Calculated properties

H-terminated (110) face of diamond, neutral N atom on C's site, 1.07 nm² cell by r2SCAN+rVV10 (remark: a carrier lies partly on the slab's underside; its electronic state is in doubt; the deep dopant isn't neutral, so it depends on that reference) -> Bader charge of N in the topmost layer -1.00 e, QTAIM charge of the N atom in the second atomic layer -0.92 e, N Bader charge, third atomic layer -0.90 e, QTAIM charge of the N atom in the fourth atomic layer -0.90 e, Bader charge of the N atom in the fifth atomic layer -0.90 e